According to PBEsol on HSE06 geometries, Al on Si's site next to interstitial Fe in diamond cubic Si [Fd-3m] (charge 0, spin 3/2, about Cs symmetry, nucleus: Fe with 9 Si at 2.45 to 2.80 Å and 1 Al at 2.46 Å, part of the defect and with the most spin) has a Voronoi spin population of the atom of 2.186 electrons.